DFT results

- rhombohedral Ga4AlN2As3 in R3m, (11-20) facet, d_slab = 7.3 Å: DFT-HSE06 calculated VBM–CBM gap 1.81 eV
- monoclinic Zr3GeSi in C2/m, neutral Va_Zr (next to 2 Ge and 2 Si), cell size N_atoms = 30: rev-vdW-DF2 density of states within about 0.4 eV of the Fermi energy 0.690 states/eV per atom